Simulation summary

According to r²SCAN with HSE06's shift, amorphous Ge₁₈Sb₈Se₆₅Te₉ (remark: a learned potential made the glass) has a real part of the refractive index at 1550 nm of 2.706.

At the DFT-r2SCAN level, amorphous Si₀.₅₈B₀.₂₂Al₀.₂O₁.₇₉ (remark: a learned potential made the glass) shows an ε_s of 4.09.

According to r²SCAN with HSE06's shift, amorphous Si₀.₅Li₀.₃B₀.₂O₁.₄₅ (remark: a learned potential made the glass) has a calculated Tauc band gap of 7.11 eV and a real part of the refractive index at 633 nm of 1.522.

According to r²SCAN+rVV10, amorphous Si₀.₉₁Sr₀.₀₉OxNy (N/(N+O) = 0.6) (remark: a learned potential made the glass) has a material density of 2.947 g cm⁻³, a modulus of elasticity in tension of 147 GPa, a cation coordination number (mean) of 4.23, an average distance between bonded atoms of 1.844 angstrom and a formation energy relative to the pure elements of -1.78 eV atom⁻¹.

According to r²SCAN with HSE06's shift, amorphous Ge₃₀S₄₈Se₂₂ (remark: a learned potential made the glass; this method failed a lab check: Tauc gap, between like materials) has a calculated Tauc band gap of 2.07 eV.

According to DFT-r2SCAN, amorphous Si45Y35B20 oxide (remark: a learned potential made the glass) has an ε_s of 9.19.

According to DFT-r2SCAN, amorphous Sb23Ge17Se40S20 (remark: a learned potential made the glass) has an ε_s of 18.0.

At the DFT-r2SCAN level, amorphous B₂₉Fe₇₁ (remark: a learned potential made the glass) shows a material density of 7.178 g cm⁻³, a mean coordination number ⟨r⟩ of 12.0, an average distance between bonded atoms of 2.415 angstrom and a formation energy relative to the pure elements of -0.0230 eV atom⁻¹.

According to r²SCAN with HSE06's shift, amorphous Ti₀.₉W₀.₁O₂.₁ (remark: a learned potential made the glass) has a calculated Tauc band gap of 3.88 eV and a real part of the refractive index at 633 nm of 2.387.

At the r²SCAN+rVV10 level, amorphous Si93Y7 oxide (remark: a learned potential made the glass) shows a material density of 2.370 g cm⁻³, a modulus of elasticity in tension of 62.4 GPa, a cation coordination number (mean) of 4.09, an average distance between bonded atoms of 1.675 angstrom and a formation energy relative to the pure elements of -3.00 eV atom⁻¹.

According to r²SCAN+rVV10, amorphous Si₀.₉₄Na₀.₀₆O₁.₉₁ (remark: a learned potential made the glass) has a material density of 2.234 g cm⁻³, a modulus of elasticity in tension of 67.4 GPa, a cation coordination number (mean) of 4.04, an average distance between bonded atoms of 1.679 angstrom and a formation energy relative to the pure elements of -2.94 eV atom⁻¹.

According to DFT-r2SCAN, amorphous Zn₀.₅₉Ge₀.₂₁W₀.₂O₁.₆₁ (remark: a learned potential made the glass) has an ε_s of 12.4.